PBEsol gives IrRhAl2 [Fm-3m] a formation enthalpy of -1.01 eV/atom.
SevenNet-0+D3(BJ) (machine-learned potential) predicts that Zn2Hg3Te5 [R3m] has a formation enthalpy of -0.21 eV/atom.